DFT results

With r²SCAN+D3(BJ)-ATM, we obtain for an atomically thin sheet of Mo2Ti2NbS10 in Cm (layer number N = 1) a work function of 6.18 eV.

With PBEsol, we obtain for a slab model of the (10-10) surface of YBa2S3 (film thickness ~14 Å, plane indexed on the ordered lattice, Pb replacing the outermost Ba atoms) a work function of 3.87 eV.

With PBEsol, we obtain for a slab model of the (001) surface of AlY3Se2 (thickness ≈ 13 Å, indices referred to the ordered cell) a work function of 2.88 eV.

Calculations on D022 Ni3W(100) surface (t_film = 7.1 Å) with mBEEF yield a work function of 4.98 eV.

With HSE06, we obtain for CoTi4Ge3(101) surface in I4/mcm (t_film = 11.0 Å) a work function of 3.98 eV.

With vdW-DF2, we obtain for a slab model of the (001) surface of Co2Mo (t_film ≈ 8 Å, surface ∥ parent {0001}_hex, Al replacing the outermost Co) a work function of 4.67 eV.

Calculations on In3Rh2(0001) surface in P-3m1 (t_film = 5.5 Å) with HSEsol yield a work function of 4.46 eV.

Calculations on Pt4V(110) surface in I4/m (t_film = 8.7 Å) with r²SCAN+SOC yield a work function of 5.07 eV.